| compound | system | theory | remark | result |
|---|---|---|---|---|
| unsupported 7-cation-layer HfO$_{2}$ (100) slab cleaved from the antipolar Pbca phase | clean slab, indexed to a 10.0 × 5.2 × 5.0 Å bulk cell | r2SCAN+rVV10 | not checked against measurements | layer-averaged bond length for cation layer 1 (layer 1 at the face with the higher vacuum level) 2.075 angstrom; layer-averaged bond length for cation layer 2 (layer 1 at the face with the higher vacuum level) 2.128 angstrom; layer-averaged bond length for cation layer 3 (layer 1 at the face with the higher vacuum level) 2.134 angstrom; layer-averaged bond length for cation layer 4 (layer 1 at the face with the higher vacuum level) 2.133 angstrom; layer-averaged bond length for cation layer 5 (layer 1 at the face with the higher vacuum level) 2.130 angstrom; layer-averaged bond length for cation layer 6 (layer 1 at the face with the higher vacuum level) 2.137 angstrom |
| vacuum-separated ZrO$_{2}$ (110) slab containing 8 cation layers and constructed from the monoclinic structure (space group P21/c) | top and bottom surfaces each with 1 × (3 O exchanged for 2 N) per 39 Å² cell | r2SCAN+rVV10 | not checked against measurements | mean nearest-neighbor cation–anion distance in cation layer 1 from the surface (two-face average) 2.062 angstrom; mean nearest-neighbor cation–anion distance in cation layer 2 from the surface (two-face average) 2.149 angstrom; mean nearest-neighbor cation–anion distance in cation layer 3 from the surface (two-face average) 2.159 angstrom; mean nearest-neighbor cation–anion distance in cation layer 4 from the surface (two-face average) 2.144 angstrom |